Calculated properties

PBE predicts that GeSi₂ in I4₁/amd has an elastic constant C44 of 68.81 GPa, a Poisson's ratio (Hill average) of 0.208, a Vickers hardness (empirical estimate) of 8.705 GPa, a longitudinal speed of sound in a polycrystal of 6.875 km/s, a transverse speed of sound in a polycrystal of 4.173 km/s and an elastic Debye temperature of 493.4 K.